Q: What does r2SCAN+U give for Sr(VO)₂(PO₄)₂ in Fdd2, no. 43?
A: The total magnetic moment per atom is 0.13 μB/atom.

Q: What does DFT (r2SCAN) give for Li₄Sc₃NpSe₈ in R3̄m, no. 166?
A: The total magnetic moment per atom is 0.00 μB/atom.

Task: estimate the DFT (r2SCAN) result for Ce6PuMg2 in C2/m.
Answer: total magnetic moment per atom 0.42 μB/atom

Q: What does DFT (r2SCAN) give for Eu₄MgTi₃O₁₂ in P1̄, no. 2?
A: The total magnetic moment per atom is 1.30 μB/atom.

Q: What does r2SCAN+rVV10 give for Cs4CeAc3Se8 in R-3m?
A: The total magnetic moment per atom is 0.06 μB/atom.

Task: estimate the r2SCAN+rVV10 result for CsUTe₂F in P2₁/m, no. 11.
Answer: total magnetic moment per atom 0.40 μB/atom

Q: What does DFT (r2SCAN) give for Ba₂CeBiO₆ in R3̄, no. 148?
A: The total magnetic moment per atom is 0.00 μB/atom.

Task: estimate the DFT (r2SCAN) result for MnNi₃Pt₄ in Pmma, no. 51.
Answer: total magnetic moment per atom 0.98 μB/atom

Task: estimate the DFT (r2SCAN) result for La₁₀Si₃Sb₃ in P6̄2m, no. 189.
Answer: total magnetic moment per atom 0.40 μB/atom

Task: estimate the DFT (r2SCAN) result for Na₃EuF₆ in R3̄, no. 148.
Answer: total magnetic moment per atom 0.60 μB/atom

Task: estimate the r2SCAN+U+rVV10 result for GaVI₄ in P2/m, no. 10.
Answer: total magnetic moment per atom 0.00 μB/atom

Q: What does r2SCAN+U give for RaCoO2Cl in Cmcm?
A: The total magnetic moment per atom is 0.00 μB/atom.